First-principles data

Formula	Symmetry	Functional	Remark	E_form [eV atom⁻¹]	measured
In4GaAlSb6	P3m1	revTPSS	doubtful: it includes the strain energy of another functional's geometry	0.0	-
Pt3Au	Cmmm	r2SCAN	doubtful: it includes the strain energy of another functional's geometry	0.1	-
WSn3Se8	P-3m1	r2SCAN+rVV10+SOC	doubtful: it includes the strain energy of another functional's geometry	-0.3	-
SrMgFeF6	P-31c	PBE+U	-	-3.6	-
Li2BiGaO4	P-3m1	r2SCAN	-	-1.5	-
Ni2HgSn	P6mm	SCAN	doubtful: it includes the strain energy of another functional's geometry	-0.1	-
CaZrSn2Si2	Imm2	PBEsol	doubtful: it includes the strain energy of another functional's geometry	-0.2	-
MgYAuIn	F-43m	LDA	doubtful: it includes the strain energy of another functional's geometry	-0.6	-
BaPbO2S	P4/mmm	PBE	-	-1.2	-
copper indium oxide	Pna2_1	SevenNet-l3i5 (machine-learned potential)	-	-0.9	-
GeS	P63/mmc	PET-MAD-S 1.6 (machine-learned potential)	doubtful: it includes the strain energy of another functional's geometry	-0.1	GeS (Pnma): formation enthalpy -0.358 eV/atom (298 K)
Al4AsSb3	P-4m2	PBE	-	-0.2	-